With r2SCAN meta-GGA, we obtain for a Cd-on-Ga substitution in monoclinic Ga<sub>2</sub>O<sub>3</sub> (octahedrally coordinated Ga site, q = -1) a distance from Cd to O (the 5th to 6th nearest O) of 2.33 Å and a stretching force constant between Cd and O (the 5th to 6th nearest O) of 3.0 eV/Å².